Compound & Space group & System & Functional & Remark & Result \\
\hline
BiAu₆In₃Sb₂ & Cm & - & HSE06 & doubtful: it includes the strain energy of another functional's geometry & formation energy -0.07 eV per atom \\
GeSi7C7Sn & Cm & - & SG4 & - & density of states within about 0.4 eV of the Fermi level 0.077 states/eV per atom \\
ZnNi₂Mo & - & (110)-oriented slab, about 7 Å thick, with W for the outermost Mo & HSE06 & - & calculated band gap 0.00 eV \\
SnHfS₄ & Pmc2₁ & free-standing 2D crystal, 3 layers & r2SCAN+D3(BJ) & - & ionization energy 6.89 eV \\
Bi5SbS4Te5 & Cm & sheet, 1 layer & SG4 & - & ionization energy 5.65 eV \\
Sb₄SeTe₅(100) slab & Imm2 & 4.3 Å film & r2SCAN & - & surface energy 0.11 J/m² \\
Sn₆Al₂Zn₈SrBa₃ & Fmm2 & - & r2SCAN & - & volume 24.3 Å³ per atom \\
MgCaF₄ & C2/c & neutral V_Ca defect, 24-atom cell & WC & - & calculated widest gap near the Fermi level 6.589 eV; calculated gap between filled and empty levels 0.040 eV \\
AlTi₄SiN₂ & P6̄m2 & - & PBEsol & - & formation energy -1.33 eV per atom \\
BaCaPb & P4/nmm & (101) surface, 17.8 Å film & r2SCAN+rVV10 & doubtful: the gap is so narrow that the bands may be crossed or inverted & calculated band gap 0.02 eV \\
ZnBaGe & - & (112̄0)-oriented slab, about 9 Å thick, with La for the outermost Ba & HSE06 & - & calculated band gap 0.00 eV \\
Bi₂CdRa₂ & C2/c & Li_Cd defect, 1 in 6 & r2SCAN & - & calculated widest gap near the Fermi level 0.632 eV; calculated gap between filled and empty levels 0.000 eV \\
aluminum niobate(100) slab & I4₁md & 9.7 Å film & vdW-DF2 & - & electron affinity 5.79 eV \\
SnGeSSe & P21/m & - & LDA (VWN) & - & hole mass (harmonic mean over directions) 0.296 m_e \\
Sn₃BaS₄ & Pm & In_Sn defect (site 3 of 3), 1 in 12 & HSE06 & - & calculated widest gap near the Fermi level 0.846 eV; calculated gap between filled and empty levels 0.000 eV \\
KCuSe & P63/mmc & Br substituting for Se, 1 in 8 & r2SCAN & - & lattice constant a 4.226 Å; lattice constant c 9.726 Å; mean distance from the doped site to its 3 nearest neighbours 2.745 Å; change in volume per atom 4.154 % \\